amorphous InGaZnO4 (cooled at 3 K/ps), O atom (bonded to 1 Ga and 3 Zn; 2.68 Å from the defect) at interstitial H (charge +1; as a hydroxyl; nearest metals Zn at 2.4 Å, Zn at 2.5 Å, In at 2.7 Å, Ga at 2.7 Å and Zn at 2.8 Å)
functional: HSE06 on r²SCAN geometries
remark: such values missed their lab check; a learned potential made the glass; includes a lasting rearrangement of the glass
quadrupole coupling C_Q of ¹⁷O: -3.24 MHz